{"compound": "Au₃La₂As₃", "space_group": "P6₃/mcm", "method": "r2SCAN+rVV10", "abs(C_Q) for Au [MHz]": 593, "maximum gold nuclear quadrupole resonance (NQR) frequency [MHz]": 300}
{"compound": "AlCo₂", "space_group": "Cmmm", "method": "r2SCAN + spin-orbit coupling", "magnetic anisotropy energy density [MJ/m³]": 0.17, "MAE [meV per magnetic atom]": 0.018, "anisotropy field [T]": 0.44, "κ (magnetic hardness)": 0.48, "theoretical (BH)_max [kJ/m³]": 178}